PBE0-1/3 predicts that Li4KNBr2 (R-3m, no. 166) (remark: without LO-TO splitting) has a highest Γ-point phonon frequency of 710 cm^-1.

PET-OMat-S (machine-learned potential) gives D03 Fe3Si (remark: without LO-TO splitting) a highest Γ-point phonon frequency of 337 cm^-1.